* MgO (magnesium monoxide), complex of a Ga dopant on a Mg site and a Ga dopant on a Mg site, charge -1, spin 1/2, about C2h symmetry, nucleus: Mg with 6 O at 2.01 to 2.12 Å, 4.45 Å from the atom with the most spin, mean of 2 alike: HSE06 (remark: this charge is never the stable one; the isotropic part lacks core polarization) smallest-magnitude principal value of the ²⁵Mg hyperfine tensor -2.42 MHz, ²⁵Mg A-tensor eigenvalue ranked second by absolute value -2.43 MHz, largest-magnitude ²⁵Mg A-tensor eigenvalue -3.18 MHz